Compound & Symmetry & Method & Remark & Net moment [μB/atom] \\
\hline
K2ZnSnTe4 & I-42m, no. 121 & r2SCAN & - & 0.00 \\
Sc2RuAl3 & P6_3/mmc, no. 194 & r2SCAN+rVV10 & the magnetic order is undecided & 0.07 \\
Zr3InH2 & P4/mmm, no. 123 & r2SCAN & - & 0.00 \\
Y2VO5 & C2/c, no. 15 & r2SCAN+U & the magnetic order is undecided & 0.12 \\
CaCo2Tc2O8 & Imm2, no. 44 & r2SCAN+U & the magnetic order is undecided & 0.31 \\
Cu2MgIn2S5 & C222_1, no. 20 & r2SCAN+rVV10 & - & 0.00 \\
Y4HgTe3 & R-3m & r2SCAN+rVV10 & - & 0.00 \\
BiAlTeCl4 & I-4, no. 82 & r2SCAN+rVV10 & - & 0.00 \\
Ga2Al2GeO8 & C2/m, no. 12 & r2SCAN & - & 0.00 \\
ordered SrZr0.25Ti0.75O3 & I4mm, no. 107 & HSE06 & - & 0.00 \\
orthorhombic LaScO3 & Pnma, no. 62 & r2SCAN & - & 0.00 \\
W2C & I4/mcm & r2SCAN & - & 0.00 \\